Computed values

HSE06 hybrid DFT gives ordered Mg$_{0.5}$Cd$_{0.5}$S$_{0.5}$Se$_{0.5}$ (R3m, #160) a calculated E$_g$ of 2.33 eV.